When an O-vacancy defect with 2 added H near the interface of amorphous SiO$_2$ on amorphous InGaZnO$_4$, model 2 (2.3 angstroms inside the InGaZnO$_4$ (amorphous) from interface 1) is calculated with HSE06 hybrid DFT (remark: one site in one model; includes a wider rearrangement of the stack; not checked against measurements), the binding energy (positive if bound) relative to 2 free H atoms (charge 0 before and after) is 5.06 eV.
When oxygen vacancy with 2 incorporated hydrogen atoms near the interface of amorphous Al$_2$O$_3$ on amorphous InGa$_3$Zn$_2$O$_8$ (2.6 angstroms inside the InGa$_3$Zn$_2$O$_8$ (amorphous) from interface 1) is calculated with HISS (remark: one site in one model; includes a wider rearrangement of the stack; a lower structure may be missing; not checked against measurements), the binding energy (positive if bound) relative to 2 free H atoms (charge +2 before and after) is 6.69 eV.